compound	symmetry	system	method	remark	work function [eV]
orthorhombic YRh2Bi2	Pmmn, no. 59	(010) facet, film thickness 7.1 Å	HSE06	-	3.87
hexagonal Y2CuAl3	P6_3/mmc, no. 194	(10-10) facet, film thickness 9.5 Å	HSE06	-	3.15
ordered Hf0.6Zr0.4S1.6Te0.4	-	Ti incorporated on the Zr sublattice (next to 6 S) in a sheet, on 1 of 4 sublattice sites	r2SCAN+SOC	-	5.23
monoclinic PdNiAu2Sn6	P2_1/c, no. 14	(010) facet, film thickness 6.4 Å	r2SCAN	-	4.37
ZrIn3	-	(100) slab, approximately 11 Å thick	vdW-DF3-opt1	-	4.35
TiRhSi	-	(100) film, about 12 Å thick	r2SCAN	-	3.36
rhombohedral Ca2LaAg2Ge2	R-3m, no. 166	(11-20) facet, film thickness 11.4 Å	r2SCAN	-	3.23
orthorhombic Au8In2Ge	Immm, no. 71	(001) facet, film thickness 17.7 Å	r2SCAN	-	4.53
TiVC2	-	(11-20) film, about 7 Å thick (on the ordered crystal's own axes), with W for the outermost V	HSE06	-	4.08
TaMo5	P-3m1	(11-20) surface, 4.5 Å film	r2SCAN	-	4.46
WMnFeAl	F-43m	(110) surface, 6.2 Å film	SOGGA	-	4.86
TiMoAl4	-	(001) slab, ~12 Å slab cut parallel to {001} of the tetragonal parent structure, with Ni occupying the outermost Ti sites	PBEsol	-	4.22
Ca6AuSb2	-	(10-10) film, about 14 Å thick (on the ordered crystal's own axes), with La for the outermost Ca	PBEsol	-	2.73
K2RuCl4Br2	I4/mmm	(100) surface, 10.4 Å film	PBEsol	-	5.88
Ti4Mo	I4/m	(100) surface, 7.2 Å film	r2SCAN+rVV10	-	3.83
Fe2Ir5Ni2	-	(001) slab, thickness t ≈ 11 Å (ordered-cell indices), Cu substitution at the outermost Fe sites	HSE06	doubtful	4.87